Computed values

Calculations on ordered BaHf0.5Zr0.5O3 in Fm-3m, No. 225 (-1% (001) biaxial strain) with DFT-PBEsol (remark: doubtful) yield an orientationally averaged effective hole mass (harmonic average) of 1.162 mₑ.
With DFT-PBE, we obtain for Ag6STeI2 in C2 (-1.5% uniaxial strain along [001]) an orientationally averaged effective hole mass (harmonic average) of 0.835 mₑ, a total energy per atom referenced to zero strain of 0.313 meV per atom and a uniaxial stress (+ tensile, − compressive) of -0.259 GPa.
With DFT (LDA), we obtain for SnZnO2 in Aem2, No. 39 (remark: doubtful) an orientationally averaged effective hole mass (harmonic average) of 1.661 mₑ.
With r2SCAN+rVV10, we obtain for ordered TlI0.5Br0.5 in P4/mmm, No. 123 an orientationally averaged effective hole mass (harmonic average) of 0.305 mₑ.
Calculations on YLuO3 in P3m1, No. 156 (-3% (0001) biaxial strain) with LAK yield an orientationally averaged effective hole mass (harmonic average) of 0.961 mₑ, a total energy per atom referenced to zero strain of 25.40 meV per atom and an average in-plane stress (tensile positive) of -10.28 GPa.
Calculations on BeZnSTe in Cm with DFT-r2SCAN (remark: doubtful) yield an orientationally averaged effective hole mass (harmonic average) of 0.342 mₑ.
With PBE+D4, we obtain for NaAlTe2 in I4/mcm, No. 140 (uniaxially strained by +3% along [100]) (remark: doubtful) an orientationally averaged effective hole mass (harmonic average) of 0.662 mₑ.
Calculations on ordered Mg0.4Cd0.4Hg0.2S in P3m1, No. 156 with DFT-PBE yield an orientationally averaged effective hole mass (harmonic average) of 0.380 mₑ.
With GFN1-xTB (tight binding), we obtain for ZrSi5N8 in Pm, No. 6 an orientationally averaged effective hole mass (harmonic average) of 2.106 mₑ.
With DFT-PBEsol, we obtain for TiSiC2 in R3m, No. 160 (uniaxially strained by -0.8% along [0001]) an orientationally averaged effective hole mass (harmonic average) of 1.379 mₑ, a total energy per atom referenced to zero strain of 0.757 meV per atom and a uniaxial stress (+ tensile, − compressive) of -2.619 GPa.
Calculations on Sc2InAlO6 in R3 with DFT-PBEsol (remark: doubtful) yield an orientationally averaged effective hole mass (harmonic average) of 1.775 mₑ.
With PBE+rVV10L, we obtain for cubic double perovskite lead scandium niobate an orientationally averaged effective hole mass (harmonic average) of 0.455 mₑ.
Calculations on rhombohedral antimony triiodide with GLLB-SC yield an orientationally averaged effective hole mass (harmonic average) of 3.327 mₑ.
Calculations on LaBiSe2Cl2 in P4mm, No. 99 with PBE+D3(BJ) yield an orientationally averaged effective hole mass (harmonic average) of 1.142 mₑ.
Calculations on Ba2HgGa2O6 in R-3m, No. 166 with DFT-PBEsol (remark: doubtful) yield an orientationally averaged effective hole mass (harmonic average) of 1.159 mₑ.
Calculations on Pb2ZrSnSe6 in Cm, No. 8 (sheared by +1.5% between the [100] and [010] axes) with DFT-PBE yield an orientationally averaged effective hole mass (harmonic average) of 1.071 mₑ.
With DFT-PBEsol, we obtain for ordered Hf0.5Zr0.5O2 in P2_1/m, No. 11 (uniaxially strained by -0.5% along [100]) (remark: doubtful) an orientationally averaged effective hole mass (harmonic average) of 1.814 mₑ.
Calculations on a sheet of SnS (tin monosulfide) with DFT-PBEsol yield an orientationally averaged effective hole mass (harmonic average) of 0.157 mₑ.
Calculations on YInAlN3 in C2/m with DFT-r2SCAN yield an orientationally averaged effective hole mass (harmonic average) of 0.620 mₑ.
With DFT-PBE, we obtain for WSeS (tungsten sulfoselenide) in P-6m2, No. 187 (uniaxially strained by -2.25% along [11-20]) an orientationally averaged effective hole mass (harmonic average) of 0.845 mₑ.
Calculations on GeSiO4 in C2 (+1.5% biaxial strain in the (001) plane, other dimensions held) with PBE+D3(BJ) (remark: doubtful) yield an orientationally averaged effective hole mass (harmonic average) of 3.402 mₑ.
Calculations on SnSi5C6 in P3m1, No. 156 (pressure: 4.5 GPa) with PW91 yield an orientationally averaged effective hole mass (harmonic average) of 0.623 mₑ.
With DFT-PBE, we obtain for α-sodium aluminate (remark: doubtful) an orientationally averaged effective hole mass (harmonic average) of 2.307 mₑ.
With DFT-PBEsol, we obtain for Na3NbO8 in I-42m (remark: doubtful) an orientationally averaged effective hole mass (harmonic average) of 4.591 mₑ.
Calculations on CrSb2F12 in P-1, No. 2 with r2SCAN+rVV10 yield an orientationally averaged effective hole mass (harmonic average) of 2.556 mₑ and a highest spin magnetic moment among all atomic sites of 3.698 Bohr magnetons.
Calculations on Ba2SrTi3O9 in Pm, No. 6 with DFT-r2SCAN (remark: doubtful) yield an orientationally averaged effective hole mass (harmonic average) of 1.289 mₑ.
With DFT-PBE, we obtain for MgLa2O4 in I4/mmm, No. 139 (+2.4% [110] uniaxial strain, lateral dimensions fixed) (remark: doubtful) an orientationally averaged effective hole mass (harmonic average) of 1.780 mₑ.
With DFT (LDA), we obtain for KAlMo2O8 (potassium aluminum molybdate) in P-3m1, No. 164 (+2.4% (0001) biaxial strain, out-of-plane dimension fixed) an orientationally averaged effective hole mass (harmonic average) of 2.901 mₑ.
With DFT-PBE, we obtain for LaSc2S4I in P4/mmm an orientationally averaged effective hole mass (harmonic average) of 0.614 mₑ.
With DFT-PBEsol, we obtain for Ga4Al2P5As in Cm, No. 8 (-1% (001) biaxial strain) an orientationally averaged effective hole mass (harmonic average) of 0.303 mₑ, a total energy per atom referenced to zero strain of 2.127 meV per atom and an average in-plane stress (tensile positive) of -1.584 GPa.
Calculations on cubic strontium titanate in Pm-3m, No. 221 with optB88-vdW (remark: doubtful) yield an orientationally averaged effective hole mass (harmonic average) of 1.178 mₑ.
Calculations on a sheet of BiInSeTe2 with DFT (LDA) yield an orientationally averaged effective hole mass (harmonic average) of 0.229 mₑ and a mean in-plane stiffness (2D Young's modulus) of 40.99 N/m.